Computed values

| Formula | Symmetry | System | Theory | Remark | E_vac − E_F [eV] | measured |
|---|---|---|---|---|---|---|
| trigonal Ga2BSbAs2(11-20) surface | P3m1 | thickness t = 5.8 Å | PBEsol | doubtful | 4.95 | - |
| hexagonal molybdenum phosphide(11-20) surface | - | thickness t = 6.5 Å | PBE | - | 4.55 | - |
| MoSeTe | - | Br substituting for Te (site 1 of 2) in a sheet, 12.5% Br | r2SCAN | doubtful | 4.97 | - |
| TiSe2 | - | Bi substituting for Ti in a sheet, 14.3% Bi | PBE | - | 5.49 | - |
| Ba2IrO4 | I4/mmm | (001) surface, 19.6 Å film | optB88-vdW | - | 2.09 | - |
| ε-Au3In(100) surface | - | thickness t = 7.0 Å | PBEsol | - | 4.81 | - |
| Na2Au3 | Immm | (100) surface, 4.8 Å film | PBE | - | 4.46 | - |
| trigonal RuAl2(10-10) surface | P-3m1 | thickness t = 14.8 Å | r2SCAN | - | 4.33 | - |
| vanadium dioxide | - | film, in (100) orientation,, ~11 Å thick, outermost O replaced by Se | RPBE | - | 5.08 | - |
| orthorhombic MoGeSi(001) surface | Cmcm | thickness t = 9.3 Å | PBE | - | 4.24 | - |
| B2 HfCo | Pm-3m | (110) surface, 13.2 Å film | PBEsol | not the ground state | 4.07 | - |
| tetragonal InPb4Te5(100) surface | I4/mmm | thickness t = 6.8 Å | PBEsol | - | 4.64 | - |
| Pd2Au3Ag | C2/m | (100) surface, 9.3 Å film | r2SCAN | doubtful | 5.06 | - |
| monoclinic TaNbCN(010) surface | Cm | thickness t = 7.5 Å | PBE | - | 4.17 | - |
| ZrTi2N3 | C2/m | (100) surface, 13.0 Å film | LDA | - | 2.93 | - |
| B11 TiCu(100) surface | - | thickness t = 4.7 Å | LDA | - | 3.36 | - |
| Hf3S4Se2 | - | neutral vacancy on the Se sublattice (V_Se) in a sheet, 27 atoms/cell | r2SCAN | doubtful: the k-mesh, or the interpolation on it, may be too coarse | 4.78 | - |
| orthorhombic NiFe(001) surface | Pmma | thickness t = 17.2 Å | PBEsol | - | 4.62 | - |
| CrB | Cmcm | (001) surface, 10.1 Å film | PBEsol | doubtful | 4.71 | CrB (Cmcm): work function = 3.03 eV (298 K) |
| MnP-type nickel monosilicide(001) surface | - | thickness t = 11.0 Å | optB88-vdW | - | 4.62 | NiSi (Pnma): work function = 4.7 eV |
| hexagonal rubidium graphite(10-10) surface | P6/mmm | thickness t = 8.6 Å | LDA | - | 3.37 | - |
| monoclinic VCrPt4(100) surface | C2/m | thickness t = 12.6 Å | PBE | not the ground state | 5.01 | - |
| Si2CGe | Pmn21 | (100) surface, 5.0 Å film | PBE | - | 4.98 | - |
| Ni2GaAs | Pmn21 | (100) surface, 3.5 Å film | PBEsol | - | 4.57 | - |